adsorbate-free Rh (111) facet, surface Rh atom (bonded to 9 Rh, and to O of the adsorbate; 0.1 Å above the adsorbate-free surface's top heavy atom; one of 2 alike) beside intact adsorbed RuO4, adsorption density 1.01 nm⁻² by r²SCAN+rVV10 (remark: partly dissociated, with a bond stretched by over 18%; at best metastable, as a reacted form is lower) => shortest Rh-Rh bond distance 2.66 angstrom, longest Rh–Rh bond length 2.74 angstrom, Rh–O bond length to the adsorbate 2.02 angstrom